Simulation summary

crystal; space group; system; observed; functional; remark; electron affinity χ [eV]
3C-silicon carbide; F4̄3m; (110)-oriented surface, 15.5 Å film, hydrogen-capped; -; LDA; -; 3.32
Ga2NP; P3m1; (11-20) surface, 7.1 Å film; -; GGA-PBE; -; 4.31
InGaAlAs₃; P6₃mc; (101̄0)-oriented surface, 7.1 Å film; -; GGA-PBEsol; -; 4.04
zincblende SiGe; -; (110)-oriented surface, 3.9 Å film, hydrogen-capped; -; GGA-PBEsol; -; 2.89
2H-gallium antimonide; -; (101̄0)-oriented surface, 15.2 Å film; GaSb (zinc blende, F-43m): electron affinity = 4.06 eV; GGA-PBE; -; 4.04
Al2O3; R3m; (11-20) surface, 7.6 Å film; Al2O3 (amorphous): electron affinity = 3 eV; HSE06@PBE; -; 3.07
rhombohedral antimony selenide; -; ultrathin sheet, 1 layer; Sb2Se3 (Pnma): electron affinity = 4.15 eV; HSE06; -; 4.75
AsP; -; (112̄0)-cut slab, about 9 Å thick; -; GGA-PBE; -; 4.85
InAl₂PAs₂; Cm; (010)-oriented surface, 8.1 Å film; -; HSE06@PBE; -; 3.81
InGaSSe; -; ultrathin sheet; -; HSE06@PBE; doubtful; 4.28
Si₃GeSn₂; Imm2; (100)-oriented surface, 6.2 Å film, hydrogen-capped; -; GGA-PBEsol; -; 3.61
InGa2Al2P5; R3m; (11-20) surface, 3.9 Å film; -; GGA-PBEsol; -; 3.81
InGaPAs; R3m; (112̄0)-oriented surface, 12.4 Å film; -; r²SCAN+D3(BJ); -; 3.92
wurtzite boron phosphide; -; (101̄0)-oriented surface, 11.0 Å film; -; r²SCAN; -; 4.44
SnPtS₃Se; Pm; ultrathin sheet, 1 layer; -; HSE06@PBE; doubtful; 4.75
zincblende indium phosphide; -; (110)-oriented surface, 4.2 Å film; electron affinity = 4.38 eV (single crystal, (110) face, photoelectric threshold minus gap); GGA-PBE; -; 3.57